Computed values

## YIn3S6 [P21/m, #11], holes
r²SCAN+SOC results
highest power factor over relaxation time (300 K): 9.9 ×10¹⁰ W/(m K² s)
highest power factor over relaxation time (600 K): 15 ×10¹⁰ W/(m K² s)
highest power factor over relaxation time (900 K): 17 ×10¹⁰ W/(m K² s)

## Ir3Ge7 [Im-3m], electrons
r²SCAN+SOC results
remark: The undoped crystal's own electrons and holes change the coefficient by 10 μV/K or more up to 10²⁰ per cm³ at 300 K, up to 10²¹ at 600 K and up to 10²¹ at 900 K, and the second set's often at heavier doping and lower temperature too. Those values, of which some even have their sign reversed, hang on the overlap, and on giving electrons and holes the same relaxation time. HSE06 gives these bands no gap
highest power factor over relaxation time (300 K): 2.1 ×10¹⁰ W/(m K² s)
highest power factor over relaxation time (600 K): 3.7 ×10¹⁰ W/(m K² s)
highest power factor over relaxation time (900 K): 3.0 ×10¹⁰ W/(m K² s)